First-principles data

Within r²SCAN+rVV10, CF₂ adsorbed on diamond(100)-(2×1) with one H on each dimer atom (associative (non-dissociative) adsorption at 0.99 nm⁻²) is found to have a q_ads (Bader, net) of -0.03 e and an E_vac(after adsorption) − E_vac(before adsorption) of 0.09 eV.
Hf₀.₅Zr₀.₅O₂:La (Pca2₁, 18.8% cation-site substitution, 4.69% of O sites vacant for charge balance) (zero stress, single Hf₁₃Zr₁₃La₆O₆₁ SQS, single domain, axis 1 ∥ long axis, axis 3 ∥ P (fluorite reference)) was studied in LDA (remark: not checked against measurements; functionals disagree widely), where its e33 equals -0.38 C/m2.
An O atom (bonded to C) of intact adsorbed CO on pristine CoSi₂(111) terminated by a complete Si–Co–Si triple layer (adsorbed at an areal density of 0.91/nm²) was studied in r²SCAN ΔSCF on r²SCAN+rVV10 geometries (remark: its lab check passed, but had no case like this), where its EB(O 1s) (EF = 0, calibrated to one experimental line) equals 531.94 eV.
Within ωB97M-V without VV10//ωB97X-D3(BJ), gaseous AsN (name: arsenic mononitride) is found to have a magnitude of the dipole moment of 3.30 D.
SiF₃CH₃(ads) → CH₃(ads) + SiF₃(ads) on C49-TiSi₂(021) (Si termination, a < c < b) was studied in optB88-vdW//rev-vdW-DF2 (remark: not checked against measurements), where its reaction energy at infinite separation of the adsorbed species equals -0.49 eV.
Within CCSD(T)//ωB97X-D3(BJ), gaseous SnEtCl2 (name: dichloro(ethyl)tin) (remark: not checked against measurements) is found to have a vertical ionization energy of 8.54 eV, an adiabatic IE of 7.66 eV, an EA (vertical) of 2.49 eV, an EA_ad of 3.11 eV and an anion vertical electron detachment energy (VEDE) of 3.50 eV.
the reaction NiCp(NO)(g) + 3 SiH2I2(g) → NiSi2(s) + SiI2(g) + 2 C2H2(g) + CO(g) + NH3(g) + 4 HI(g) was studied in ωB97M(2) with measured sublimation enthalpies and rev-vdW-DF2's formation energy of the solid (remark: the same calculation in ωB97M-V missed its lab check), where its reaction enthalpy ΔH at T = 298 K equals 4.80 eV.
the silylation channel of the gas-phase InCl₃ + SiH₄ reaction leading to In(SiH₃)Cl₂ + HCl was studied in transition-state theory with Eckart tunneling on PBE0-D3(BJ)//ωB97X-D3(BJ) (remark: not checked against measurements), where its log10(k∞/cm³ molecule⁻¹ s⁻¹) at 100 °C equals -28.4, its log10(k∞/cm³ molecule⁻¹ s⁻¹) at 200 °C equals -25.1, its log10(k∞/cm³ molecule⁻¹ s⁻¹) at 300 °C equals -22.8 and its log10(k∞/cm³ molecule⁻¹ s⁻¹) at 400 °C equals -21.2.